DFT results

BiSbSeTe<sub>2</sub> (Cm) by PBE+D3(BJ) => unit-cell edge length a 15.19 Å, unit-cell parameter b 4.186 Å, cell length c 9.443 Å, density ρ 7.370 g/cm³, average nearest-neighbor distance ⟨d<sub>NN</sub>⟩ 2.859 Å, interaxial angle β in the conventional cell 93.92 deg